First-principles data

Task: estimate the MACE-MPA-0 (machine-learned potential) result for the P_As defect (site 3 of 5) in ordered In0.5Al0.5As0.625Sb0.375 [Cm] (1 out of 10).
Answer: substitution energy E_sub -0.07 eV

Task: estimate the PBEsol result for Sb substituting for Ge (site 6 of 8) in Ge8S3SeTe4 [Cm] (4.17% Sb).
Answer: calculated max. energy gap near EF 0.237 eV and calculated energy of the lowest unoccupied state relative to the highest occupied state 0.000 eV

Q: What does r2SCAN give for Pb substituting for Sb in PdNiSb [F-43m] (1 in 8)?
A: The cell length a is 5.910 Å, the average distance from the dopant site to its 4 nearest neighbors is 2.625 Å and the atomic volume change ΔΩ/Ω0 is 0.712 %.

Task: estimate the r2SCAN result for Ti6ZnAs2 [P-62m].
Answer: DOS within ~0.2 eV of EF 0.668 states/eV per atom